Formula & Symmetry & Theory & Result & measured \\
\hline
Sb$_{2}$S$_{2}$Se & Pnnm, orthorhombic & PBEsol & density ρ 4.879 g/cm3; mean nearest-neighbour (NN) spacing 2.725 angstrom; unit-cell edge length a 5.421 angstrom; unit cell dimension b 12.29 angstrom; cell parameter along the c axis 3.951 angstrom; ⟨d⟩ from the Sb site to its 6 NNs 2.757 angstrom & - \\
Au$_{2}$Bi$_{2}$O$_{2}$SSe & P4mm, tetragonal & r2SCAN+D3(BJ) & density ρ 10.94 g/cm3; mean nearest-neighbour (NN) spacing 2.538 angstrom; unit-cell edge length a 3.915 angstrom; cell parameter along the c axis 9.453 angstrom; ⟨d⟩ from the Au site to its 8 NNs 2.770 angstrom & - \\
B3AlSb4 & Pm & r2SCAN & density ρ 5.457 g/cm3; mean nearest-neighbour (NN) spacing 2.330 angstrom; unit-cell edge length a 6.416 angstrom; unit cell dimension b 3.839 angstrom; cell parameter along the c axis 6.752 angstrom; lattice angle β of the conventional cell 90.04 deg & - \\
Mg$_{2}$Zn$_{2}$CdS$_{5}$ & Cm, monoclinic & r2SCAN & density ρ 3.433 g/cm3; mean nearest-neighbour (NN) spacing 2.386 angstrom; unit-cell edge length a 20.63 angstrom; unit cell dimension b 3.944 angstrom; cell parameter along the c axis 5.584 angstrom; lattice angle β of the conventional cell 105.7 deg & - \\
CaIrGaZn & R3m, rhombohedral & r2SCAN & density ρ 7.352 g/cm3; mean nearest-neighbour (NN) spacing 2.624 angstrom; unit-cell edge length a 4.285 angstrom; cell parameter along the c axis 15.66 angstrom; ⟨d⟩ from the Zn site to its 6 NNs 2.599 angstrom & - \\
Hf3TaNi2 & Fmm2 & r2SCAN & density ρ 13.57 g/cm3; mean nearest-neighbour (NN) spacing 2.642 angstrom; unit-cell edge length a 5.096 angstrom; unit cell dimension b 9.022 angstrom; cell parameter along the c axis 8.878 angstrom; ⟨d⟩ from the Hf site to its 15 NNs 3.078 angstrom & - \\
Au$_{2}$PtZn$_{4}$ & R$\bar{3}$m, rhombohedral & r2SCAN & density ρ 12.45 g/cm3; mean nearest-neighbour (NN) spacing 2.590 angstrom; unit-cell edge length a 4.318 angstrom; cell parameter along the c axis 21.08 angstrom; ⟨d⟩ from the Pt site to its 14 NNs 2.838 angstrom & - \\
TaTiMo4 & P-3m1 & r2SCAN & density ρ 10.61 g/cm3; mean nearest-neighbour (NN) spacing 2.717 angstrom; unit-cell edge length a 4.439 angstrom; cell parameter along the c axis 5.617 angstrom; ⟨d⟩ from the Ti site to its 8 NNs 2.756 angstrom & - \\
PtNiO$_{4}$ & C2/m, monoclinic & r2SCAN+D3(BJ) & density ρ 8.211 g/cm3; mean nearest-neighbour (NN) spacing 1.901 angstrom; unit-cell edge length a 9.906 angstrom; unit cell dimension b 2.958 angstrom; cell parameter along the c axis 5.108 angstrom; lattice angle β of the conventional cell 120.8 deg & - \\
Y$_{2}$CuAl & Fm$\bar{3}$m, cubic & r2SCAN & density ρ 4.915 g/cm3; mean nearest-neighbour (NN) spacing 3.088 angstrom; unit-cell edge length a 7.131 angstrom; ⟨d⟩ from the Al site to its 8 NNs 3.088 angstrom & - \\
Hf$_{2}$SeS$_{3}$ & P$\bar{3}$m1, trigonal & r2SCAN+D3(BJ) & density ρ 6.363 g/cm3; mean nearest-neighbour (NN) spacing 2.562 angstrom; unit-cell edge length a 7.316 angstrom; cell parameter along the c axis 5.991 angstrom; avg. distance from S to its 3 NNs 2.544 angstrom; avg. distance from Se to its 3 NNs 2.657 angstrom & - \\
Sc$_{3}$Ir$_{2}$Ni & Cmmm, orthorhombic & r2SCAN & density ρ 9.802 g/cm3; mean nearest-neighbour (NN) spacing 2.755 angstrom; unit-cell edge length a 4.552 angstrom; unit cell dimension b 13.65 angstrom; cell parameter along the c axis 3.152 angstrom; ⟨d⟩ from the Ni site to its 8 NNs 2.760 angstrom & - \\
HfSnO$_{4}$ & P$\bar{4}$2$_{1}$m, tetragonal & r2SCAN & density ρ 8.090 g/cm3; mean nearest-neighbour (NN) spacing 2.068 angstrom; unit-cell edge length a 4.799 angstrom; cell parameter along the c axis 6.438 angstrom; ⟨d⟩ from the Sn site to its 6 NNs 2.071 angstrom & - \\
NbPd$_{6}$Ga & P4/mmm, tetragonal & PBEsol & density ρ 11.34 g/cm3; mean nearest-neighbour (NN) spacing 2.737 angstrom; unit-cell edge length a 3.890 angstrom; cell parameter along the c axis 7.757 angstrom; ⟨d⟩ from the Pd site to its 12 NNs 2.748 angstrom & - \\
RuCu & Amm2, orthorhombic & r2SCAN & density ρ 10.82 g/cm3; mean nearest-neighbour (NN) spacing 2.578 angstrom; unit-cell edge length a 4.253 angstrom; unit cell dimension b 7.789 angstrom; cell parameter along the c axis 4.575 angstrom; ⟨d⟩ from the Ru site to its 12 NNs 2.616 angstrom & - \\
Sn3Ge3S3Te2Se & Cm & r2SCAN & density ρ 5.272 g/cm3; mean nearest-neighbour (NN) spacing 2.650 angstrom; unit-cell edge length a 7.057 angstrom; unit cell dimension b 12.25 angstrom; cell parameter along the c axis 7.693 angstrom; lattice angle β of the conventional cell 107.9 deg & - \\
AgAl & I4$_{1}$/amd, tetragonal & PBEsol & density ρ 6.900 g/cm3; mean nearest-neighbour (NN) spacing 2.817 angstrom; unit-cell edge length a 3.984 angstrom; cell parameter along the c axis 8.176 angstrom; ⟨d⟩ from the Al site to its 12 NNs 2.842 angstrom & - \\
AcLaTl$_{2}$Se$_{3}$S & Pm, monoclinic & HSE06 & density ρ 6.574 g/cm3; mean nearest-neighbour (NN) spacing 3.065 angstrom; unit-cell edge length a 7.716 angstrom; unit cell dimension b 4.450 angstrom; cell parameter along the c axis 8.080 angstrom; lattice angle β of the conventional cell 108.2 deg & - \\
Hf$_{2}$NbBi & P4/mmm, tetragonal & r2SCAN & density ρ 12.75 g/cm3; mean nearest-neighbour (NN) spacing 3.025 angstrom; unit-cell edge length a 3.672 angstrom; cell parameter along the c axis 6.365 angstrom; ⟨d⟩ from the Bi site to its 10 NNs 3.107 angstrom & - \\
CsTlCu$_{2}$BrCl$_{3}$ & P1, triclinic & r2SCAN & density ρ 4.221 g/cm3; mean nearest-neighbour (NN) spacing 2.421 angstrom; unit-cell edge length a 6.742 angstrom; unit cell dimension b 6.777 angstrom; cell parameter along the c axis 7.012 angstrom; mean nearest-neighbour distance of Cl 2.120 angstrom & - \\
Rh$_{2}$Ni$_{2}$Mg$_{3}$In & Fmmm, orthorhombic & r2SCAN & density ρ 7.260 g/cm3; mean nearest-neighbour (NN) spacing 2.655 angstrom; unit-cell edge length a 6.257 angstrom; unit cell dimension b 8.579 angstrom; cell parameter along the c axis 8.709 angstrom; avg. distance from Mg to its 8 NNs 2.668 angstrom & - \\
Cu$_{2}$TeI$_{2}$Br$_{4}$ & P$\bar{1}$, triclinic & r2SCAN+D3(BJ) & density ρ 4.973 g/cm3; mean nearest-neighbour (NN) spacing 2.423 angstrom; unit-cell edge length a 6.841 angstrom; unit cell dimension b 7.015 angstrom; cell parameter along the c axis 7.566 angstrom; mean nearest-neighbour distance of Br 2.348 angstrom & - \\
BaCaLaNbO$_{6}$ & I$\bar{4}$, tetragonal & r2SCAN & density ρ 5.529 g/cm3; mean nearest-neighbour (NN) spacing 2.159 angstrom; unit-cell edge length a 5.906 angstrom; cell parameter along the c axis 8.701 angstrom; avg. distance from Ba to its 8 NNs 2.892 angstrom; avg. distance from Ca to its 8 NNs 2.699 angstrom & - \\
Cu$_{2}$SiS$_{3}$ & Imm2, orthorhombic & r2SCAN & density ρ 3.990 g/cm3; mean nearest-neighbour (NN) spacing 2.182 angstrom; unit-cell edge length a 3.634 angstrom; unit cell dimension b 10.92 angstrom; cell parameter along the c axis 5.274 angstrom; ⟨d⟩ from the Si site to its 4 NNs 2.180 angstrom & Cu2SiS3 (wurtzite, P63mc): density 3.81 g/cm³ (high-temperature modification) \\